First-principles data

1. C3GeSn4 (#215): PET-OMAD-S (machine-learned potential) shear modulus (VRH average) 52.43 GPa, E_VRH 133.8 GPa, highest Γ-point phonon frequency of the simulation cell 536.2 cm⁻¹, mixing energy relative to SnGe and SnC in the F-43m structure 186.7 meV per atom
2. BiSbSe3 (#160), two-dimensional (2D) nanosheet, 1 monolayer: r²SCAN+D3(BJ) enthalpy of formation -0.29 eV atom⁻¹